{"formula": "fluorinated α-Al2O3(0001), with 5.1 terminal F and 5.1 bridging F per nm²", "case": "surface Al atom (bonded to 2 F and 2 O; 1.6 Å below the surface's top heavy atom; one of 7 alike)", "xc": "r2SCAN ΔSCF on r2SCAN+rVV10 geometries", "remark": "its lab check passed, but had no case like this; its calibration, in a metal, may not carry over", "Al 2p3/2 core ionization energy (vacuum-level reference, calibrated using one measured peak) [eV]": 82.83}